r2SCAN meta-GGA predicts that YNb5VSn6 (Cmm2) has an electronic density of states near the Fermi level (within about 0.4 eV) of 0.420 states/eV per atom and an energy of mixing ΔE_mix (reference states: YNb6Sn6 and YV6Sn6, both in space group P6/mmm) of 9.426 meV atom⁻¹.